Computed values

| Formula | Symmetry | Theory | Result |
|---|---|---|---|
| orthorhombic perovskite CaZrS$_3$ | - | DFT (r2SCAN) | distance to the convex hull 29 meV per atom; cohesive energy per atom 5.36 eV/atom; D$_{calc}$ 3.39 g/cm³ |
| LiInRh$_4$O$_8$ | F$\bar{4}$3m | DFT (r2SCAN) | distance to the convex hull 5 meV per atom; cohesive energy per atom 4.67 eV/atom; D$_{calc}$ 6.79 g/cm³ |
| In2GaAs3 | I-4m2 | r2SCAN+rVV10 | distance to the convex hull 21 meV per atom; cohesive energy per atom 3.28 eV/atom; D$_{calc}$ 5.54 g/cm³ |
| barium platinate | P6$_3$mc | DFT (r2SCAN) | distance to the convex hull 23 meV per atom; cohesive energy per atom 4.96 eV/atom; D$_{calc}$ 8.07 g/cm³; DFT+SOC formation energy -1.730 eV/atom |
| Na$_2$Li$_2$B$_2$O$_5$ | Cmcm | DFT (r2SCAN) | distance to the convex hull 0.0 meV per atom; cohesive energy per atom 5.29 eV/atom; D$_{calc}$ 2.46 g/cm³ |
| InGaF$_6$ | R$\bar{3}$ | DFT (r2SCAN) | distance to the convex hull 0.0 meV per atom; cohesive energy per atom 4.17 eV/atom; D$_{calc}$ 4.78 g/cm³ |
| AgAu2F12 | P-1 | r2SCAN+rVV10 | distance to the convex hull 0.0 meV per atom; cohesive energy per atom 2.53 eV/atom; D$_{calc}$ 5.97 g/cm³; DFT+SOC formation energy -1.135 eV/atom |
| Ag6VF12 | R-3 | DFT (r2SCAN) | distance to the convex hull 17 meV per atom; cohesive energy per atom 3.47 eV/atom; D$_{calc}$ 5.41 g/cm³ |